Simulation summary

| Crystal | Symmetry | System | Method | Remark | Result | measured |
|---|---|---|---|---|---|---|
| MnPSr | P4/nmm | at a pressure of 4.5 GPa | SevenNet-l3i5 (machine-learned potential) | doubtful: it relaxed to a cell whose proportions differ from the given one's by over 8% | shear modulus (Hill average) 31.52 GPa; Young's modulus (Hill average) 82.88 GPa; elastic constant C11 181.8 GPa; elastic constant C12 48.73 GPa; elastic constant C13 54.10 GPa; elastic constant C33 68.87 GPa | - |
| Ag2CdS2Se2Si | C2 | - | PET-OMat-S (machine-learned potential) | - | shear modulus (Hill average) 15.65 GPa; Young's modulus (Hill average) 42.56 GPa; Poisson's ratio (Hill average) 0.359; longitudinal speed of sound in a polycrystal 3.817 km/s; transverse speed of sound in a polycrystal 1.788 km/s; elastic Debye temperature 206.3 K | - |
| Zn3As2 | P-3m1 | - | MACE-MPA-0 (machine-learned potential) | - | shear modulus (Hill average) 10.34 GPa; Young's modulus (Hill average) 29.49 GPa; elastic constant C11 91.98 GPa; elastic constant C12 63.55 GPa; elastic constant C13 43.60 GPa; elastic constant C33 109.8 GPa | Zn3As2 (phase not stated): Young's modulus = 54 GPa (polycrystal, ultrasonic wave velocities) |
| Ne | Fm-3m | - | PET-OMat-S+D3(BJ) (machine-learned potential) | - | shear modulus (Hill average) 8.54 GPa; Young's modulus (Hill average) 21.44 GPa; elastic constant C11 21.98 GPa; elastic constant C12 10.93 GPa; elastic constant C44 11.43 GPa; Poisson's ratio (Hill average) 0.256 | - |
| CaSn3 | Pm-3m | - | MACE-MPA-0 (machine-learned potential) | - | shear modulus (Hill average) 17.77 GPa; Young's modulus (Hill average) 46.73 GPa; elastic constant C11 58.91 GPa; elastic constant C12 33.57 GPa; elastic constant C44 22.30 GPa; Poisson's ratio (Hill average) 0.315 | - |
| AgLiPb2S3 | Cm | in the unit cell of NaLiPb2S3 | PET-MAD-S 1.6 (machine-learned potential) | - | shear modulus (Hill average) 14.25 GPa; Young's modulus (Hill average) 35.11 GPa; Poisson's ratio (Hill average) 0.232; longitudinal speed of sound in a polycrystal 2.690 km/s; transverse speed of sound in a polycrystal 1.589 km/s; elastic Debye temperature 176.3 K | - |
| Lu2CN2O2 | P63/mmc | - | PBEsol | doubtful: the cell is unstable against strain in DFT | shear modulus (Hill average) 30.42 GPa; Young's modulus (Hill average) 85.04 GPa; elastic constant C11 199.6 GPa; elastic constant C12 100.9 GPa; elastic constant C13 96.32 GPa; elastic constant C33 268.0 GPa | - |
| AlN2Ta2W | P21/m | - | SevenNet-0 (machine-learned potential) | - | shear modulus (Hill average) 78.68 GPa; Young's modulus (Hill average) 211.4 GPa; Poisson's ratio (Hill average) 0.344; longitudinal speed of sound in a polycrystal 4.941 km/s; transverse speed of sound in a polycrystal 2.412 km/s; elastic Debye temperature 349.5 K | - |